Calculated properties

Task: estimate the DFT-PBEsol result for a SrPbF4(11-20) slab in R-3m (d_slab = 6.2 Å).
Answer: electron affinity 1.42 eV